First-principles data

Within rev-vdW-DF2, the band of the torsion of NH2 bonded to Hf (mixed with the motion of the slab's own bonds; one mode per cell) at the reacting site after the step O-HfCl3* + NH3 → O-HfCl2(NH2)* + HCl (earlier: HfCl4 binds at O-H and loses Cl as HCl) on α-cristobalite SiO2(101) surface with 4.9 single silanol groups per nm² (A_cell = 1.6 nm²) (remark: not checked against measurements; the product may have lower forms; less sure, as it couples to atoms that were held) is found to have an IR intensity per cell with the field normal to the surface of 0.6 km/mol.